Calculations on Ti<sub>3</sub>ZrO (Pm-3m) with r²SCAN yield a density of states within about 0.2 eV of the Fermi level of 0.701 states/eV per atom, a shear modulus (Hill average) of 72.38 GPa, a Young's modulus (Hill average) of 186.2 GPa, an elastic constant C11 of 208.8 GPa, an elastic constant C12 of 113.4 GPa and an elastic constant C44 of 95.75 GPa.